Calculated properties

Calculations on O2 over fluorinated rutile SnO2(110) bearing F at 4.7 nm⁻² in terminal and 4.7 nm⁻² in bridging sites (molecular adsorbate, areal density 0.78 nm⁻²) with HSE06-D3//r2SCAN+rVV10 (remark: not checked against measurements; the gap nearly closes, so it's sensitive to the cell and method; depends on the slab's thickness) yield an energy of adsorption, negative when adsorption is favorable of -0.11 eV.
Calculations on a Ga atom (neighbours O at 1.85, 1.96 and 1.99 Å; H at 1.55 Å; nearest metal Zn at 3.15 Å; 1.55 Å from the defect) at an O vacancy holding one H (charge +1; as H on metal; the missing O was bonded to 3 Ga; nearest metals Ga at 1.7 Å, Ga at 2.7 Å, Zn at 3.2 Å, Ga at 3.3 Å and Zn at 3.5 Å) in amorphous mixed oxide of indium, gallium and zinc in the atomic proportions 1:2:1 with r2SCAN meta-GGA (remark: not checked against measurements; a learned potential made the glass; without the cell's charged background, about 0.2 eV higher per unit of positive charge; with the core hole its sign may differ) yield a Ga 1s XPS binding energy shift (initial-state approximation) referenced to the mean of all Ga sites in the defect-free film of 0.26 eV and an initial-state gallium 1s core-electron binding energy minus that of the same atom without the defect of -0.05 eV.